Calculated properties

r2SCAN run on diamond-cubic Ge [Fd-3m], Ce on Ge's site finished: r_min(Ce–Ge), charge state q = +1 = 2.76 Å, Ce dopant offset from the lattice site at q = +1 = 1.24 Å, r_min(Ce–Ge), charge state q = -1 = 2.79 Å, Ce dopant offset from the lattice site at q = -1 = 1.17 Å